First-principles data

Calculations on an Al_Hf-Al_Hf pair in monoclinic hafnium dioxide (total spin moment of 2 μB in the +2 charge state and 1 μB in the +1 charge state) with HISS (remark: the same atoms are lower as another defect; the host also self-traps holes; such values missed their lab check) yield a vertical photoionization energy (hole release from charge +2) of 2.58 eV.
Calculations on a W_Ti center in rutile (titania) (total spin moment of 1 μB in the +1 charge state and 2 μB in the 0 charge state) with HSE06 hybrid DFT (remark: depends on the cell's size; such energies were too low in their lab check) yield a vertical photoionization energy (electron release from charge 0) of 1.23 eV.